First-principles data

Calculations on the (101) surface plane of Ta4NbW5 (P4/mmm) (9.4-Å-thick slab) with SG4 yield an electronic DOS in a window of about ±0.2 eV centered on the Fermi energy of 0.831 states/eV per atom.
Calculations on the (10-10) surface plane of Ta3V3Rh2 (R32) (4.0-Å-thick slab) with r2SCAN+SOC yield an electronic DOS in a window of about ±0.2 eV centered on the Fermi energy of 1.021 states/eV per atom.